DFT results

[PW91] tetragonal Fe6GeSi (P4/mmm), -1% (001) biaxial strain: magnetic moment = 1.57 Bohr magnetons per atom
[DFT-PBE] hexagonal BaPt5 (P6/mmm), +0.75% (0001) biaxial strain: electronic density of states near the Fermi level (within about 0.2 eV) = 0.666 states/eV per atom, total energy per atom referenced to zero strain = 1.189 meV atom⁻¹, ⟨σ∥⟩ (tension positive) = 1.441 GPa
[DFT-PBEsol] hexagonal Y2NF2Br (P-6m2): ΔEf = -3.05 eV/atom
[DFT (LDA)] Al (Fm-3m): bulk modulus B0 = 81 GPa [expt.: bulk modulus 77 GPa (approximate value)]